Computed values

Compound & Symmetry & Theory & Remark & Result \\
\hline
Pt & Im-3m & r²SCAN & - & interband ε2 (0.5 eV) 35; interband ε2 (0.75 eV) 40; interband ε2 (1 eV) 44; interband ε2 (1.25 eV) 36; interband ε2 (1.5 eV) 25; interband ε2 (2 eV) 14 \\
Pd3As2 & Ibam, no. 72 & r²SCAN & - & theoretical band gap 0.00 eV \\
ZnCu2Y2 & Immm, no. 71 & r²SCAN & - & permittivity at 633 nm (ε1) -12; permittivity at 633 nm (ε2) 13 \\
PuLiNaS3 & P2_1/m, no. 11 & r²SCAN & - & mean Bader charge (Na) 0.86 e; mean Bader charge (Li) 0.91 e; mean Bader charge (Pu) 1.95 e; mean Bader charge (S) -1.24 e \\
PdLaGe & I4_1md, no. 109 & r²SCAN & metallic, and in good metals electrons carry most of the heat & bulk over shear modulus 3.33; longitudinal sound speed 4.17 km/s; transverse sound speed 1.93 km/s; mean sound speed 2.18 km/s; Debye temperature 227 K; minimum lattice thermal conductivity 0.55 W/(m K) \\
LiSnBr3 & Cmc21 & r2SCAN+SOC & - & valence spin splitting 31 meV; conduction spin splitting 110 meV; conduction spin splitting coefficient α 0.94 eV Å \\
Ac2LiRbS4 & Cmcm, no. 63 & r2SCAN+rVV10 shifted to the HSE06 gap & - & refractive index at 589 nm (along a) 2.22; refractive index at 589 nm (along b) 2.18; refractive index at 589 nm (along c) 2.20 \\
PtAg8 & I4/mmm & r²SCAN & - & volume 17.0 Å³/atom \\
Mg6IrAg5 & Immm & r²SCAN & - & reflectance (450 nm) 72 %; reflectance (550 nm) 66 %; reflectance (633 nm) 70 %; reflectance (650 nm) 72 % \\
Zn5Y & P6/mmm, no. 191 & r²SCAN & - & mean Bader charge (Y) 1.64 e; mean Bader charge (Zn) -0.33 e \\
Ir5Ru4Nb4 & I4/m, no. 87 & r²SCAN & - & mean Bader charge (Nb) 1.40 e; mean Bader charge (Ru) -0.33 e; mean Bader charge (Ir) -0.86 e \\
Pd4CuAg4 & I4/mmm & r²SCAN & - & states at the Fermi level 0.31 per eV per atom \\